An Y substitutional in diamond cubic Si in Fd-3m (net magnetization 0 μB (q = +1), 1 μB (q = 0)) was studied in r²SCAN (remark: such energies were too low in their lab check), where its vertical emission energy if radiative (electron capture at charge +1) equals 0.53 eV and its vertical photoionization energy (hole release from charge +1) equals 0.24 eV. Within ωB97X-D3(BJ), gaseous SnMe2Cl2⁺ (doublet, cation of: dichlorodimethyltin) is found to have a zero-point energy of 1.987 eV. Within transition-state theory on ωB97M-V//r2SCAN+rVV10, the reaction Al(CH3)3(g) + H* → Al(CH3)2* + CH4(g) (exchange with a surface group; the molecule's C atom bonds to the surface group's H atom, and the rest of the molecule stays on the surface) at a surface P atom on H-covered In$_{0.5}$Ga$_{0.5}$P(001)-2×2 (one H per dimer, 1.28 nm² cell) (remark: not checked against measurements; one random arrangement of the alloy) is found to have a log10 of the rate of crossing the barrier in s⁻¹ (from the gas at 1 Torr, per free site, 400 °C) of 0.4, a log10 of the rate of crossing the barrier in s⁻¹ (from the gas at 1 Torr, per free site, 550 °C) of 0.5, a log10 of the rate of crossing the barrier in s⁻¹ (from the gas at 1 Torr, per free site, 700 °C) of 0.6, a log10 of the rate constant of crossing the barrier in s⁻¹ (from the adsorbed state, 400 °C) of 4.9, a log10 of the rate constant of crossing the barrier in s⁻¹ (from the adsorbed state, 550 °C) of 6.5 and a log10 of the rate constant of crossing the barrier in s⁻¹ (from the adsorbed state, 700 °C) of 7.5. The nearest metal to an H on metal at interstitial H (charge -1) in amorphous multicomponent oxide with In, Ga and Zn cations in a mole ratio of 4:1:1 was studied in LAK on r2SCAN geometries (remark: such values missed their lab check, which had only other elements; a learned potential made the glass; some sites aren't minima in HSE06; some sites include a lasting rearrangement of the glass; most sites probably have a lower form), where its size of the quadrupole coupling C_Q of ¹¹⁵In (mean over 11 sites where that is In) equals 258 MHz, its size of the quadrupole coupling C_Q of ¹¹⁵In (lowest of 11 sites where that is In) equals 166 MHz, its size of the quadrupole coupling C_Q of ¹¹⁵In (highest of 11 sites where that is In) equals 376 MHz, its scatter (1σ) of the size of the quadrupole coupling C_Q of ¹¹⁵In (over 11 sites where that is In) equals 64 MHz, its size of the quadrupole coupling C_Q of ¹¹⁵In (mean over the 5 sites where it's bonded to 4 O and 1 H) equals 235 MHz and its size of the quadrupole coupling C_Q of ¹¹⁵In (mean over the 6 sites where it's bonded to 5 O and 1 H) equals 277 MHz. the gas-phase reaction WCl5 + Si(NH2)4 → W(NH2)Cl4 + SiCl(NH2)3 (second reactant: a molecular model of an amino group; surface modeled: silicon nitride) was studied in ωB97M-V//ωB97X-D3(BJ) (remark: another of the model's groups binds in the highest saddle, which may lie too low), where its Eckart tunneling factor at the highest transition state (100 °C) equals 1, its Eckart tunneling factor at the highest transition state (200 °C) equals 1, its Eckart tunneling factor at the highest transition state (300 °C) equals 1 and its Eckart tunneling factor at the highest transition state (400 °C) equals 1. A C atom (in C6H19AlN3; bonded to 3 H and N; C-N 1.48 Å; one of 2 alike) of reacted Al(NMe2)3 (turned into C6H19AlN3 (with H from the slab, on Al and O)) on a-Al$_2$O$_3$ (7.2 OH/nm²) (θ = 0.90 nm⁻²) was studied in PBEsol ΔSCF on r2SCAN+rVV10 geometries (remark: its lab check passed, but had no case like this; one small patch, and a learned potential made the glass; the surface is metastable, as it has a lower form; other products may be lower), where its core-level C 1s binding energy (from the vacuum level of the adsorbate-free surface, calibrated to one measured line) equals 291.74 eV. Within scalar-relativistic r2SCAN, an isolated pair of neutral Mn and Cd atoms (lowest electronic state found, classical scattering by the repulsive part of the potential, Mn striking Cd at rest, by laboratory energy) (remark: not checked against measurements) is found to have a nuclear stopping cross section (at 149 eV) of 285 eV Å², a nuclear stopping cross section (at 447 eV) of 513 eV Å², a nuclear stopping cross section (at 1489 eV) of 924 eV Å² and a nuclear stopping cross section (at 4466 eV) of 1480 eV Å². Within LDA, a (111) superlattice of perovskite SrTiO3 and SrZrO3 (3 and 1 cation planes in turn, stress-free, space group P-1, pseudocubic axes a ≤ b ≤ c, single domain at 0 K and fixed strain) (remark: the same calculation in r2SCAN+rVV10 missed its lab check; omits the quantum motion that keeps real SrTiO3 non-polar) is found to have a lowest principal static permittivity of 105, a middle principal static permittivity of 154 and a highest principal static permittivity of 217. Within r2SCAN+rVV10, polar orthorhombic (Pca21) Hf0.5Zr0.5O2 with Ga on 6.25% of the cation sites and F on 3.12% of the anion sites (stress-free, one quasi-random Hf15Zr15Ga2O62F2 cell, uniform polarization reversal with the polar and spacer layers swapping roles) (remark: this method missed its lab check; another path to the same state is lower; real films switch at far lower fields) is found to have an intrinsic coercive field from the path's steepest slope (forward) of 14.7 MV/cm and an intrinsic coercive field from the path's steepest slope (backward) of 10.1 MV/cm. Within RPBE, a Rh substitutional in fcc Ni (remark: this method missed its lab check) is found to have a relaxation volume of 4.1 Å³, a slope of the formation energy with tensile biaxial strain in the (111) plane of -64 meV/% and a slope of the formation energy with tensile strain under uniaxial stress along [100] of -13 meV/%. the electron-induced heterolysis TaF$_3$(NH$_2$) → TaF$_3$⁺ + NH$_2$⁻ in the gas phase was studied in PBE0-D3(BJ)//ωB97X-D3(BJ) (remark: not checked against measurements), where its thermochemical threshold energy at 0 K equals 11.35 eV. Within LDA + Kubo-Greenwood on PBEsol geometries, H randomly substituted for N in Hf1 N1 in Fm-3m (12% of N sites, equivalent to 5.8 per 100 total lattice sites, no thermal vibrations, isotropic average) (remark: not checked against measurements) is found to have a residual resistivity of 64.8 μΩ cm and a residual resistivity per defect concentration of 11 μΩ cm per % of sites. Within optB88-vdW//r2SCAN+rVV10, the reaction [C2H4S2]H* + MoO2Cl2 → [C2H4S2]MoO2Cl* + HCl at a full inhibitor layer of 1,2-ethanedithiol (bound by ethanedithiol + NH2* → C2H5S2* + NH3; 3.4 per nm²), less one molecule per cell, on amorphous Si$_3$N$_4$ film surface with NH$_2$ and NH site densities of 4.3 and 4.3 nm⁻², respectively (surface cell area 1.16 nm²) (remark: not checked against measurements; its edge-sharing tetrahedra may be unusually reactive; one patch of a glass that a learned potential made; the reference layer relaxed to a lower form; the slab has a lower form) is found to have a transition-state energy (relative to the separated reactants) of 0.06 eV, an activation barrier (from the adsorbed state) of 0.95 eV, a reaction energy (from the separated reactants to the adsorbed products) of -0.25 eV and a reaction energy (from the separated reactants to the separated products) of -0.04 eV. heavily tellurium-doped GaN (P63mc, 2.78% of the nitrogen replaced, 1.2×10²¹ dopant atoms/cm³) (periodically doped with neutral impurities, r2SCAN cell parameters from before doping, excluding SOC) was studied in r²SCAN (remark: the same calculation in HSE06 missed its lab check), where its theoretical change in the band gap (undoped host with as many electrons in jellium) equals -0.023 eV, its rise of the absorption edge (undoped host with as many electrons in jellium) equals 1.509 eV, its optical effective mass (undoped host with as many electrons in jellium) equals 0.462 m_e and its unscreened plasma energy (undoped host with as many electrons in jellium) equals 1.91 eV. Within r2SCAN ΔSCF on r2SCAN+rVV10 geometries, a Ge atom (in GeH2; bonded to 2 H, and to 2 Ir of the surface) of reacted GeH4 (split into GeH2 (on Ir) and 2 × H (on Ir)) on p(2×2)-O/Ir(111) (0.25 ML, fcc hollow) (θ = 0.98 nm⁻²) (remark: not checked against measurements; a 3p hole stands in for the 3d one; other products may be lower) is found to have a core-level Ge 3d5/2 binding-energy shift (relative to Ge bonded to 4 H in gaseous GeH4, after adding the adsorbate-free surface's work function) of -2.13 eV, an initial-state part of the Ge 3d5/2 shift (relative to Ge bonded to 4 H in gaseous GeH4, after adding the adsorbate-free surface's work function) of 1.45 eV and a final-state (screening) part of the Ge 3d5/2 shift (relative to Ge bonded to 4 H in gaseous GeH4, after adding the adsorbate-free surface's work function) of -3.58 eV. [CoF$_4$(OH)(H$_2$O)]2- (solvent: water) (singlet with an octahedral ligand arrangement) was studied in B3LYP-D4/C-PCM with no outer waters, where its O-H bond length of the most positive H equals 0.973 Å, its zero-point energy equals 121.0 kJ/mol and its coordination number of Co equals 6. the gas-phase electron-impact ion-pair formation e⁻ + (CuH)2 → CuH⁺ + CuH⁻ + e⁻ was studied in B2GP-PLYP-D3(BJ)//ωB97X-D3(BJ) (remark: not checked against measurements; the double hybrid and the other functionals disagree), where its thermochemical threshold energy at 0 K equals 10.99 eV. A Ga atom (neighbours O at 1.87, 1.90, 1.93, 1.96 and 1.99 Å; nearest metal Ga at 2.90 Å; 4.67 Å from the defect) at an O vacancy holding one H (charge 0; as H on metal; the missing O was bonded to 3 Ga; nearest metals Ga at 1.7 Å, Ga at 1.9 Å, Ga at 2.5 Å, Ga at 3.3 Å and Ga at 3.3 Å) in amorphous Ga2O3 was studied in LAK on r2SCAN geometries (remark: not checked against measurements; a learned potential made the glass; the isotropic part lacks core polarization; this form is never the stable one in HSE06), where its isotropic ⁶⁹Ga hyperfine coupling equals 94.0 MHz, its principal ⁶⁹Ga hyperfine value (smallest in size) equals 91.0 MHz, its principal ⁶⁹Ga hyperfine value (middle in size) equals 91.0 MHz and its principal ⁶⁹Ga hyperfine value (largest in size) equals 100 MHz. Within r2SCAN+rVV10, the etch step *NH + HF(g) → F (on 1 H) + *NH-H (HF splitting its H-F bond) on GaN(10-10), with one OH on each top Ga and one H on each top N (0.99 nm² cell) (remark: the path only exchanges a proton, and ends with the molecule whole; charges from the smooth valence density) is found to have a Bader charge of the reacting Ga atom at the transition state of 1.62 e, a Bader charge of the reacting N atom at the transition state of -1.60 e, a Bader charge of the reacting F atom at the transition state of -0.82 e and a Bader charge of the reacting H atom at the transition state of 0.79 e. Within r2SCAN with HSE06 band edges, substitutional Mg on the Ga site in Ga1 In1 O4 Zn1 in R3m (dopant-favourable growth limit, (Δμ_Mg, Δμ_Ga) = (-4.85, -3.76) eV with respect to the elements) (remark: not checked against measurements) is found to have a formation energy with Fermi level at valence band top (charge +1) of 1.55 eV, a formation energy with Fermi level at valence band top (charge -1) of 2.33 eV and a formation energy with Fermi level in mid gap of 0.81 eV. Within rev-vdW-DF2, TiB in Pnma (remark: not checked against measurements) is found to have an energy of formation of -0.86 eV per atom. In experiments on it, the formation enthalpy is -160.2 kJ/mol (orthorhombic, 298 K). Within optB88-vdW//rev-vdW-DF2, the dissociation of adsorbed NBN into adsorbed BN and N on Mo(110) (remark: not checked against measurements) is found to have a reaction energy (each species adsorbed separately) of -0.24 eV. a free-standing Hf$_{0.5}$Zr$_{0.5}$O$_2$ slab (parent phase: polar orthorhombic Pca21, orientation: (001), cation layers: 3) (1 × (F⁻ adsorbate on the positive side, substitutional F at an O site on the negative side) per 26 Å² cell, Hf and Zr occupying alternate planes, polar along c) was studied in r2SCAN+rVV10 (remark: not checked against measurements), where its surface energy (mean of both faces, relative to the crystal and free HF and H2O at 0 K) equals 1.25 J/m², its energy relative to the bulk monoclinic (P21/c) phase and free HF and H2O at 0 K equals 729.8 meV per cation, its energy of the crystal that it was cut from relative to the bulk monoclinic (P21/c) phase equals 39.3 meV per cation, its energy change from the bare film (per pair of charges put on the faces, taking up HF and giving off H2O, negative if favorable) equals -4.259 eV, its vacuum level at the polarization's positive face minus that at its negative face equals -1.34 eV and its change in ionisation energy from the bare film (from the bulk band edge, mean of both faces) equals -0.01 eV. wz-AlN with a cation-site La concentration of 8.33% ((0001) film, ε$_{xx}$ = ε$_{yy}$ = -2%, single SQS cell (Al$_{44}$La$_4$N$_{48}$), lowest unconstrained switching pathway found, 48 f.u. switched) was studied in r²SCAN (remark: not checked against measurements), where its switching barrier equals 53.4 meV per formula unit. the gas-phase pre-insertion complex of TiF$_4$ and SiCl$_2$ leading to Ti(SiCl$_2$F)F$_3$ (2S+1 = 1) was studied in ωB97X-D3(BJ), where its entropy at 298 K and 1 bar relative to the separated reactants equals -147.2 J/(mol K), its Ti-Cl distance (additional bond between the two reactants) equals 2.32 Å, its Ti-Cl Mayer bond order (additional bond between the two reactants) equals 0.76 and its total Hirshfeld charge on the first reactant's atoms equals -0.06 e. Within PBE0-D3(BJ)/SMD//B3LYP-D4 with no outer waters and a literature proton hydration energy, the loss of H⁺ from [Zn(C$_6$H$_5$N$_3$)(H$_2$O)$_5$]²⁺ to form [Zn(C$_6$H$_4$N$_3$)(H$_2$O)$_5$]⁺ in aqueous solution (ligand, in any protonation state: benzotriazole) (remark: the same calculation in ωB97M-V/SMD missed its lab check; the method's mean absolute error on like measurements is 4.1 log units) is found to have a pKa at 25 °C of 6.2. A boron–nitrogen divacancy in c-BN (charge +2, spin 1, about C3v symmetry, nucleus: B with 4 N at 1.52 to 1.58 Å, 1.52 Å from the atom with the most spin, mean of 6 alike) was studied in PBEsol on HSE06 geometries (remark: the sign means little, as η is near 1), where its quadrupole coupling eQVzz/h of ¹¹B equals -0.58 MHz. Within PBEsol + Boltzmann transport, hcp Ru(10-10) roughened by a half-monolayer strip of its own atoms between two straight steps (cut with its top layer 0.78 Å above the next, steps about 12.8 Å apart, 69 Å² surface cell) (remark: the same calculation in r2SCAN missed its lab check) is found to have a diffuseness 1 - p of electron scattering (share of drift momentum lost, 0 if specular) of 0.564, an added resistivity times thickness per surface of a thick film (averaged over current directions) of 3.83 μΩ cm nm, an added resistivity times thickness per surface of a thick film (current along [1-210], parallel to the steps) of 3.66 μΩ cm nm and an added resistivity times thickness per surface of a thick film (current along [0001], across the steps) of 3.96 μΩ cm nm. Within binary-encounter-Bethe (BEB) theory on Hartree-Fock orbitals with an ωB97M-V threshold, gaseous InMe3(NCMe) (name: (acetonitrile)trimethylindium) (remark: not checked against measurements) is found to have a peak total electron-impact ionization cross section of 20.1 Å² and an electron energy at the peak of the ionization cross section of 74 eV. Within r2SCAN+rVV10, Co single atom + V_S(top) + V_S(bottom), nearest pair, in free-standing 1T-PtS$_2$ monolayer (remark: this method missed its lab check; the empty opening is metastable; a lower state that displaces an atom of the sheet isn't counted) is found to have a binding energy (at its deepest site, against the free atom, positive if bound) of 4.22 eV, an energy relative to bulk Co (at its deepest site) of 0.67 eV and an energy relative to an adatom on the pristine sheet (at its deepest site) of -1.82 eV. Within LAK on r2SCAN geometries, an O atom (neighbours Zn at 1.97 Å (which has 4 O), Zn at 1.98 Å (4 O), In at 2.14 Å (5 O), In at 2.22 Å (5 O); 2.64 Å from the defect) at interstitial H (charge 0; as H on metal; nearest metals Zn at 1.7 Å, In at 2.4 Å, Zn at 3.0 Å, In at 3.2 Å and Zn at 3.2 Å) in amorphous multicomponent oxide with In, Ga and Zn cations in a mole ratio of 4:2:3 (remark: a learned potential made the glass; the structure isn't a minimum in HSE06; this form is never the stable one in HSE06) is found to have a net s spin on the atom (in its PAW sphere) of 0.003 electrons and a net p spin on the atom (in its PAW sphere) of 0.065 electrons. The band of the Mo-O stretch of O bonded to Mo (one mode per cell) at the reacting site after the step O-H* + MoOCl4 → O-MoOCl3* + HCl on low-cristobalite SiO$_2$(101) (single-silanol coverage: 4.9 nm⁻²) (1.6 nm² surface cell) was studied in PBEsol (remark: not checked against measurements; the product may have lower forms), where its infrared intensity (per cell, field normal to the surface) equals 11 km/mol.